r2SCAN+rVV10 run on MeOH adsorbed on bare Co(0001), coverage 1.19 per nm², intact finished: shortest bond from adsorbate O to surface Co = 2.13 Å, largest C-O bond length change, adsorbed minus free molecule = 0.020 Å, largest O-H bond length change, adsorbed minus free molecule = 0.007 Å, largest C-H bond length change, adsorbed minus free molecule = -0.004 Å